Calculated properties

Compound; Space group; Method; B0 [GPa]
V₂MoB₄; Immm, orthorhombic; r²SCAN; 304
La5Te4S; I4/mmm; r2SCAN+rVV10; 63
Ba₃CaLa₂Te₆; C2/m, monoclinic; r2SCAN+rVV10; 42
La5Sc4; I4/mmm; r²SCAN; 32